First-principles data

* TiSi [Pnma], Mn migration by the interstitial mechanism, axes b < c < a: PBEsol on r2SCAN geometries local magnetic moment on Mn in the transition state 0 Bohr magnetons